Simulation summary

- rutile stannic oxide in #136, complex of the hydrogen interstitial and a substitutional zinc impurity at the tin site, charge -1, C1 symmetry, local vibrational mode: the highest of 2, mainly a stretch of O-H: PBEsol at r²SCAN's lattice (remark: rough, as the stretch pulls hard on its neighbours) harmonic vibrational frequency 3165 1/cm
- Zn4SeS3 in P-43m, Pt on Zn's site, an ordered alloy: DD-RSH-CAM PL band width W(300 K) for hole capture by the -1 state 0.45 eV
- monoclinic P21/c Hf$_{0.5}$Zr$_{0.5}$O$_{2}$ co-doped with La (6.25%) and W (3.12%) on the cation sublattice, fully relaxed, single Zr$_{15}$Hf$_{14}$La$_{2}$WO$_{64}$ SQS: r²SCAN+rVV10 (remark: not checked against measurements) pseudocubic lattice parameter, shortest axis 5.147 Å, pseudocubic lattice parameter b$_{pc}$, with a$_{pc}$ ≤ b$_{pc}$ ≤ c$_{pc}$ 5.240 Å, pseudocubic long-axis length 5.299 Å
- AlN (aluminum nitride), complex of a nitrogen vacancy and a substitutional germanium impurity at the aluminum site, defect charge of -2: r2SCAN (remark: such values missed their lab check) N 1s E$_{B}$(defective) − E$_{B}$(pristine) in the initial-state picture for an atom 2.0 Å from the defect centre -0.94 eV, N 1s E$_{B}$(defective) − E$_{B}$(pristine) in the initial-state picture for an atom 2.3 Å from the defect centre -1.94 eV, N 1s E$_{B}$(defective) − E$_{B}$(pristine) in the initial-state picture for an atom 2.6 Å from the defect centre -2.08 eV, N 1s E$_{B}$(defective) − E$_{B}$(pristine) in the initial-state picture for an atom 3.1 Å from the defect centre -1.21 eV
- rutile GeO2 (P42/mnm) with Zr on 4.17% of the Ge sites (1.5×10²¹ cm⁻³), periodic array of neutral dopants, at the undoped r2SCAN lattice, no spin-orbit coupling: r2SCAN (remark: not checked against measurements) electron–dopant coupling strength (RMS matrix element × cell volume, Δk = 0.73 Å⁻¹, 1.54 eV from the CB edge) 18 eV Å³
- aqueous cleavage of the Si-O bond of Si(CH3)3-OSiH3 (a cluster model of a low-k organosilicate) by HF with acetic acid, with 3 extra waters treated explicitly, 1 mol L⁻¹ preassembled etchant, direct pathway involving no adduct: ωB97M-V/SMD//B3LYP-D4 (remark: this method missed its lab check) ΔG of the reactant complex vs. separated reactants (25 °C) 23.3 kJ/mol
- ZnTe (F-43m) with Cu on 6.25% of the Zn sites (1.1×10²¹ cm⁻³), periodic array of neutral dopants, at the undoped r2SCAN+rVV10 lattice, no spin-orbit coupling: r2SCAN (remark: not checked against measurements) mean energy of the Cu d level in the valence band (above the valence band edge) -0.65 eV, bottom of the Cu d level in the valence band (above the valence band edge) -0.87 eV, top of the Cu d level in the valence band (above the valence band edge) -0.33 eV, filling of the Cu d level in the valence band 100 %, share on Cu of the Cu d level in the valence band 34 %
- beta-gallium(III) oxide, complex of a substitutional tin impurity at the gallium site and a substitutional nitrogen impurity at the oxygen site, charge +1, spin 1/2, on the Ga site with 6 O at a mean 2.00 Å and the O site with 3 Ga at a mean 1.87 Å, about Cs symmetry, nucleus: Ga with 3 O at 1.82 to 1.85 Å and 1 N at 1.89 Å, 1.89 Å from the atom with the most spin, mean of 2 alike: HSE06 (remark: the isotropic part lacks core polarization) ⁶⁹Ga isotropic hyperfine coupling -106 MHz, ⁶⁹Ga anisotropic hyperfine parameter b (A∥ = a + 2b) 2.33 MHz
- the reaction Al(acac)(CH3)2* → Al(acac)(CH3)* + CH3* on Ni(111), acac: acetylacetonate: rev-vdW-DF2 (remark: this method missed its lab check; a pose with a barely broken bond is lower; DFT didn't follow the whole path) E$_{a}$ from the adsorbed reactant 0.14 eV
- regular O atom near the interface of SiO2 on 4H-SiC(1-100), 1.3 Å into the amorphous SiO2 from interface 2, total charge +1, reaction: H in a bond of the channel → H on the interface's O: HSE06 (remark: one path at one site in one model; the bonds that change differ from those named; not checked against measurements) forward activation energy 0.93 eV, reverse energy barrier 1.74 eV, reaction energy ΔE$_{r}$ (E$_{FS}$ − E$_{IS}$) -0.80 eV
- amorphous phase of In-Ga-Zn-O with 2:3:1 cation stoichiometry, O atom (of a hydroxyl; neighbours Zn at 1.97 Å (which has 4 O), In at 2.14 Å (5 O), In at 2.55 Å (6 O); H at 0.974 Å; 0.97 Å from the defect) at interstitial H (charge +1; as a hydroxyl; nearest metals Zn at 2.3 Å, Ga at 2.6 Å, In at 2.6 Å, In at 2.7 Å and Ga at 2.9 Å), 1 eV line broadening, absolute energy scale set by the measured peak of ZnO: LAK with a full core hole on r²SCAN geometries (remark: not checked against measurements; a learned potential made the glass) oxygen K-edge photoabsorption cross section at peak 1 of 4 1.09 Mb, O K-edge XAS peak cross-section (peak 2 of 4) 1.15 Mb, O K-edge XANES intensity at the top of peak 3 of 4 (as a cross section) 0.50 Mb, O K-edge XAS peak cross-section (peak 4 of 4) 0.48 Mb
- alpha-aluminum oxide in #167, complex of a substitutional germanium impurity at the aluminum site and a substitutional calcium impurity at the aluminum site, charge +2, spin 1, about C1 symmetry, nucleus: Ge with 6 O at 1.87 to 1.93 Å, part of the defect, 5.3 Å from the atom with the most spin: r²SCAN on HSE06 geometries (remark: the isotropic part lacks core polarization) isotropic component of the germanium-73 hyperfine tensor 0.25 MHz, uniaxial part (A∥ − A$_{iso}$)/2 of the Ge-73 hyperfine tensor -0.02 MHz
- bare (111) facet of bixbyite-structured Y$_{2}$O$_{3}$, reaction YCl3* + CH3CN(g) → YCl3(CH3CN)* at a top Y atom (originally bonded to 5 O), A = 1.94 nm² per surface cell: RPBE//r²SCAN+rVV10 (remark: not checked against measurements; a state may be metastable) ligand uptake energy (negative = exothermic) 0.02 eV
- monoclinic zirconium dioxide, complex of a substitutional nitrogen impurity at the oxygen site and a substitutional magnesium impurity at the zirconium site, charge +2, spin 1/2, on the O site with 3 Zr at a mean 2.09 Å, about C1 symmetry, nucleus: Zr with 7 O at 2.04 to 2.47 Å, 3.54 Å from the atom with the most spin: DD-PBE0 on HSE06 geometries ⁹¹Zr quadrupole coupling constant C$_{Q}$ -48.3 MHz, ∫(ρ↑ − ρ↓) dV over the atom's Voronoi cell 0.004 electrons
- α-quartz silicon dioxide in #154, complex of the hydrogen interstitial and a substitutional aluminum impurity at the silicon site, μ$_{tot}$(q = 0) = 0 μB, μ$_{tot}$(q = -1) = 1 μB: r2SCAN (remark: one charge is never the lowest (negative U); one vibration describes it poorly; from an extrapolated curve; such barriers missed their lab check, and real ones can be far lower) classical barrier for electron capture at charge state 0 (configuration-coordinate diagram) 1.02 eV, Marcus barrier for electron capture in charge state 0 0.84 eV
- crystalline CuCl in F-43m, etch reaction CuCl(s) + THF(g) → CuCl(THF)(g): RPBE//r²SCAN+rVV10 (remark: only r2SCAN+rVV10 has a lab check's verdict) overall reaction energy per atom removed 0.21 eV
- gas-phase reaction between RuCl₂(CO)₃ and SiCl₂ yielding the insertion product Ru(SiCl₃)Cl(CO)₃: ωB97M-V//ωB97X-D3(BJ) (remark: this method missed its lab check on transition metals' reaction enthalpies) enthalpy of reaction at 298 K -281.2 kJ/mol, ΔG$_{r}$ at 1 bar and 100 °C -211.4 kJ/mol, ΔG$_{r}$ at 1 bar and 200 °C -192.1 kJ/mol, ΔG$_{r}$ at 1 bar and 300 °C -172.8 kJ/mol, ΔG$_{r}$ at 1 bar and 400 °C -153.6 kJ/mol
- aqueous cleavage of the Si-O bond of Si(OSiH3)2(O⁻)-OSiH3 (a cluster model of SiO2 in an alkali) by HF with H3O⁺, 1 M pre-complexed etchant, +3 explicit H2O, associative route: B3LYP-D4/C-PCM (remark: this method missed its lab check) rise in G at 25 °C evaluated between the same two points as the ωB97M-V barrier 58.8 kJ/mol
- amorphous phase of In-Ga-Zn-O with 3:1:2 cation stoichiometry, O atom (bonded to 3 In and 1 Ga; 2.97 Å from the defect) at an O vacancy with one H 4.4 Å away (charge -1; as H on metal; the missing O was bonded to 3 In; the metals nearest to the vacant site are In at 1.5 Å, In at 2.2 Å, Ga at 2.5 Å, In at 2.7 Å and In at 3.5 Å): r2SCAN (remark: such values missed their lab check; a learned potential made the glass; it may ionize in a larger cell; metals trap two of the electrons, and in HSE06 such forms are almost never as stable as charge +1; includes a lasting rearrangement of the glass) ¹⁷O quadrupolar coupling constant C_Q 2.63 MHz, asymmetry η$_{Q}$ of the quadrupole coupling tensor 0.33
- clean (110)-oriented InSb surface, reaction Zn(C2H5)2(g) → ZnC2H5* + C2H5* (dissociative adsorption; ZnC2H5 goes to the Sb atom and C2H5 to the In atom) at two bonded surface atoms (bare In and bare Sb), lateral cell area of 1.80 nm²: r²SCAN+rVV10 (remark: this method missed its lab check on barriers) activation barrier relative to the adsorbed state 0.48 eV, transition-state energy relative to the separated reactants -0.44 eV, barrier for the reverse reaction 0.59 eV, overall kinetic barrier (largest cumulative energy climb between any state and a later one) 0.48 eV
- indium zinc oxide (amorphous, 5 In per 1 Zn), In atom (neighbours O at 2.10, 2.12, 2.16, 2.18 and 2.22 Å; nearest metal In at 3.07 Å; 2.37 Å from the defect) at an O vacancy with one H 3.6 Å away (charge 0; as H on metal; the missing O was bonded to 4 In; the metals nearest to the vacant site are In at 2.0 Å, In at 2.2 Å, In at 2.4 Å, In at 2.5 Å and In at 3.5 Å): LAK on r²SCAN geometries (remark: a learned potential made the glass; it may ionize in a larger cell; this form is never the stable one in HSE06) s-projected atomic spin population (PAW sphere) 0.003 electrons, p-orbital spin population in the atom's PAW sphere 0.000 electrons, d contribution to the atomic spin moment inside the PAW sphere 0.001 electrons
- SnAu in #194, cleavage along the (0001) plane, NiAs-type lattice, fracture surfaces ending in Sn and Au respectively, their top layers 1.40 Å apart in the bulk: RPBE on rescaled r²SCAN geometries (remark: not checked against measurements; the clean faces are a reconstruction, which may need heat to form) relaxed work of separation W$_{sep}$ in the 1×1 surface cell (both surfaces combined) 0.868 J/m²
- diffusion of the pair of substitutional Cl and a vacancy on Cu sites in bulk θ-CuAl2: RPBE (remark: not checked against measurements; the defect's lowest form includes an antisite, and might come apart; a path might leave an antisite behind) E$_{m}$ 1.17 eV
- aqueous-phase scission of the germanium–silicon bond in GeH$_{2}$F-SiH$_{3}$ (a molecular model for SiGe) by the F⁻ ion, with 3 extra water molecules treated explicitly, 1 mol L⁻¹ etchant, direct pathway involving no adduct: ωB97M-V/C-PCM//B3LYP-D4 (remark: this method missed its lab check) ΔG of the reactant complex vs. separated reactants (25 °C) 46.4 kJ/mol, Gibbs energy of the first transition state relative to the separated reactants (Ge-F forms, Ge-O forms and Ge-Si breaks, 25 °C) 134.1 kJ/mol, Gibbs energy with respect to the infinitely separated reactants of the intermediate with the bond cleaved and a new group attached to the centre at 25 °C 125.3 kJ/mol, G(TS2) − G(separated reactants) for H transfer at 25 °C 125.3 kJ/mol, product-complex free energy at 25 °C, referenced to the free reactants -18.2 kJ/mol